With DFT-r2SCAN, we obtain for the (100) surface of SrCu2Sb2 in P4/nmm (9.0 Å film) a work function Φ of 4.08 eV.

Calculations on a (0001)-cut slab of Cu (about 14 Å thick, with Co for the outermost Cu) with DFT (LDA) yield a work function Φ of 5.28 eV.

Calculations on a PdNi4(10-11) slab in #166 (8.9 Å film) with DFT-PBE yield a work function Φ of 4.78 eV.

With DFT-PBEsol, we obtain for a W3Ni(111) slab in #221 (4.5 Å film) a work function Φ of 4.79 eV.

With vdW-DF, we obtain for a sheet of MoSe2 in P21/m (1 layer) (remark: doubtful: the k-mesh, or the interpolation on it, may be too coarse) a work function Φ of 5.18 eV. When MoSe2 (phase not stated) is measured, the work function is 4.3 eV (exfoliated monolayer on graphene/SiC, in ambient air, n-type, Kelvin probe microscopy).

Calculations on the (001) surface of FeSi-type RuSi in P213 (7.1 Å film) with DFT (LDA) yield a work function Φ of 4.99 eV.

With DFT-PBE, we obtain for the (001) surface of AuSb2 in Pa-3 (13.6 Å film) a work function Φ of 4.36 eV.

Calculations on a WMo(001) slab in #74 (9.0 Å film) with DFT-r2SCAN yield a work function Φ of 4.76 eV.

With revPBE, we obtain for a L12 Ni3Fe(111) slab (6.1 Å film) a work function Φ of 4.87 eV.

With RPBE, we obtain for a (110) film of W (about 11 Å thick, with Au for the outermost W) a work function Φ of 4.84 eV.

Calculations on a B19 WIr(100) slab (11.1 Å film) with DFT-PBEsol yield a work function Φ of 5.13 eV.

With PBE+D3(BJ), we obtain for a sheet of NbS2 in R-3m (3 layers) a work function Φ of 5.36 eV.

Calculations on a (001)-cut slab of VC (about 8 Å thick, with W for the outermost V) with rev-vdW-DF2 yield a work function Φ of 4.64 eV.

With DFT-PBEsol, we obtain for a RuTi(110) slab in #221 (12.8 Å film) a work function Φ of 4.53 eV.

With DFT-PBE, we obtain for a TiCoCuAl(110) slab in #99 (9.9 Å film) a work function Φ of 4.26 eV.

Calculations on a WMoSi4(010) slab in #65 (7.8 Å film) with DFT-PBEsol yield a work function Φ of 4.46 eV.

With DFT-r2SCAN, we obtain for a (110)-cut slab of LiAg (about 11 Å thick) a work function Φ of 3.46 eV.

With RPBE, we obtain for a NbReSi(10-10) slab in #189 (17.8 Å film) a work function Φ of 4.03 eV.

Calculations on Nb_W in a sheet of WTe2 (25% Nb) with r²SCAN+rVV10 yield a work function Φ of 4.87 eV.

With DFT-PBEsol, we obtain for a Bi2Se(10-10) slab in #164 (3.6 Å film) (remark: doubtful) a work function Φ of 4.25 eV.

Calculations on the (010) surface of Nb2AsP in Imm2 (5.1 Å film) with DFT-PBE yield a work function Φ of 4.39 eV.

Calculations on a NiAs-type SnCu(10-10) slab (10.7 Å film) with DFT-PBEsol yield a work function Φ of 4.42 eV.

With rev-vdW-DF2, we obtain for a sheet of CdI2-type FeBr2 in P-3m1 (1 layer) a work function Φ of 5.41 eV.

With revPBE, we obtain for the (10-10) surface of NiAs-type CrTe in P63/mmc (3.5 Å film) a work function Φ of 4.32 eV.